With PBEsol+U+V (U and V by linear response), we obtain for Pb2CrWO6 (#107) (element: W) a maximum atomic moment m_max within PBEsol+U+V of 2.42 μB.